Simulation summary

| Formula | Symmetry | Functional | Result |
|---|---|---|---|
| monoclinic La2CuS4 | P21/m | DFT (r2SCAN) | electric field gradient Vzz at Cu 4.48 ×10²¹ V/m²; asymmetry parameter η of the Cu EFG tensor 0.88; magnitude of the Cu quadrupole coupling constant 23.9 MHz; max. NQR freq. (Cu) 13.4 MHz |
| Sr10CoFe4Mo5O30 | P1 | r²SCAN+U | enthalpy of formation -2.5 eV atom⁻¹ |
| orthorhombic LaAg6Al6 | Immm | DFT (r2SCAN) | bulk elastic modulus 95 GPa |
| tetragonal HoB2C2 | P4/mbm | DFT (r2SCAN) | g(EF) 0.17 per eV per atom |
| hexagonal TiNbCP | P63mc | DFT (r2SCAN) | Ti 3d orbital occupancy per atom 2.9; Ti 3d-band center vs. EF (occupied states) -2.90 eV; Nb 4d orbital occupancy per atom 4.1; C 2p orbital occupancy per atom 3.3; C 2p-band center vs. EF (occupied states) -3.91 eV; P 3p orbital occupancy per atom 3.7 |
| orthorhombic CaCu3Ge | Cmcm | DFT (r2SCAN) | ρλ product along the least favorable axis 16.3 ×10⁻¹⁶ Ω m² |
| tetragonal MnPt6Ge | P4/mmm | DFT (r2SCAN) | Mn–Pt nearest-neighbor distance 2.77 Å; Pt–Ge nearest-neighbor distance 2.77 Å; smallest platinum–platinum separation d_min 2.77 Å |
| skutterudite NiSb3 | - | DFT (r2SCAN) | unscreened plasma frequency 3.81 eV; RMS Fermi velocity 4.79 ×10⁵ m/s; product of resistivity and mean free path 17.4 ×10⁻¹⁶ Ω m² |
| BaIr2GeAs | I4mm | DFT (r2SCAN) | elastic modulus c11 193 GPa; elastic modulus c12 70.1 GPa; elastic modulus c13 54.8 GPa; elastic modulus c33 99.3 GPa; elastic modulus c44 33.2 GPa; elastic modulus c66 88.2 GPa |
| Ba6SnTe3I2 | C2/m | r²SCAN+rVV10 | electric field gradient Vzz at Sn -2.75 ×10²¹ V/m²; asymmetry parameter η of the Sn EFG tensor 0.24; electric field gradient Vzz at I 1.03 ×10²¹ V/m²; asymmetry parameter η of the I EFG tensor 0.14; magnitude of the I quadrupole coupling constant 17.1 MHz; max. NQR freq. (I) 5.12 MHz |
| orthorhombic Ca2Zn3Bi4 | Cmce | r²SCAN+rVV10 | unscreened plasma frequency 3.09 eV; RMS Fermi velocity 5.47 ×10⁵ m/s; product of resistivity and mean free path 33.5 ×10⁻¹⁶ Ω m²; plasma frequency along the direction where it is lowest 1.64 eV; largest principal value of ωp 4.49 eV; product of resistivity and electron mean free path along the most favourable axis 18.0 ×10⁻¹⁶ Ω m² |
| SrNi5Sb2 | Immm | DFT (r2SCAN) | interband contribution to ε2 at 0.5 eV 80; interband contribution to ε2 at 0.75 eV 53; interband contribution to ε2 at 1 eV 35; interband contribution to ε2 at 1.25 eV 25; interband contribution to ε2 at 1.5 eV 18; interband contribution to ε2 at 2 eV 11 |
| monoclinic Ca2LaPaBi4 | P2/m | r²SCAN+rVV10 | atomic volume 34 Å³/atom |
| tetragonal BaIr8P4 | I4/m | DFT (r2SCAN) | elastic modulus c16 31.5 GPa |
| rhombohedral In2Nb6VCl18 | R-3 | r²SCAN+U | electron effective mass in the ab plane 16 m_0; electron m* (∥ c) 15 m_0 |
| orthorhombic Y6PtSe4 | Cmcm | DFT (r2SCAN) | enthalpy of formation -1.7 eV atom⁻¹ |